Simulation summary

Calculations on Al2VO4 in Pma2 with r2SCAN+U yield a formation enthalpy of -3.01 eV/atom.

With r²SCAN, we obtain for BaLa5Ir3 in C2/m a formation enthalpy of -0.63 eV/atom.